Computed values

Compound, Symmetry, Case, Theory, Remark, Computed Eg [eV]
Ga₂V₂O₇ (gallium vanadium oxide), "C2/m, No. 12", "(110)-oriented surface, film thickness 14.6 Å", HISS, -, 1.33
Pd-Pt-In compound Pd₆Pt₂In, "Immm, No. 71", -, HISS, -, 0.00
BCuHg₂S₄, "I4̄, No. 82", "(100)-oriented surface, film thickness 8.2 Å", DFT (PBEsol), "doubtful: a missing or small moment may come from starting with too little spin, or none", 0.00
La₃NSeTe, "P2₁/m, No. 11", "(110)-oriented surface, film thickness 3.8 Å", HSE06 hybrid DFT, doubtful: the gap is so narrow that the bands may be crossed or inverted, 0.13